{"compound": "amorphous indium-zinc oxide (1:3 In:Zn)", "system": "Zn atom (bonded to 4 O at 1.95 to 2.05 Å) (the lower in coupling of 2 such), quenched, defect-free, sample ID 4", "method": "LAK on r2SCAN geometries", "remark": "such values missed their lab check; a learned potential made the glass", "⁶⁷Zn quadrupolar coupling constant C_Q [MHz]": 12.3}
{"compound": "gas-phase reaction Si(iBu)(NMe2)3 → Si(NMe2)3 + iBu", "method": "a collision-limit estimate on PBE0-D3(BJ)", "remark": "not checked against measurements", "upper limit of log10 k∞ (k∞ in s⁻¹) at 200 °C": -17.3, "upper limit of log10 k∞ (k∞ in s⁻¹) at 300 °C": -10.5, "upper limit of log10 k∞ (k∞ in s⁻¹) at 400 °C": -5.7}
{"compound": "gas-phase dissociative electron attachment e⁻ + Ni(OMe) → Ni⁻ + OCH3", "method": "PBE0-D3(BJ)//ωB97X-D3(BJ)", "remark": "not checked against measurements", "thermochemical onset at 0 K [eV]": 1.56}
{"compound": "the aqueous cleavage of the Si-N bond of Si(NHSiH3)2(NH2)-NH2 (a cluster model of silicon nitride) by water (helped by H2PO4⁻)", "system": "3 further explicit waters, etchant at 1 mol/L, associative path", "method": "r2SCAN-D4/SMD//B3LYP-D4", "remark": "this method missed its lab check", "ΔG(separated reactants → reactant complex) at 25 °C [kJ mol⁻¹]": 13.3, "relative Gibbs energy of TS1 (Si-O formation, 25 °C, separated reactants taken as zero) [kJ mol⁻¹]": 32.7, "Gibbs free energy of the first intermediate (adduct) relative to the separated reactants at 25 °C [kJ mol⁻¹]": -15.4, "Gibbs energy ΔG of transition state 2 (transfer of hydrogen) relative to the infinitely separated reactants at 25 °C [kJ mol⁻¹]": 27.6, "relative Gibbs energy of the adduct INT2 (25 °C, separated reactants as zero) [kJ mol⁻¹]": -31.5, "relative Gibbs energy of the third transition state (Si-O bond formation, 25 °C, separated reactants = 0) [kJ mol⁻¹]": 12.9}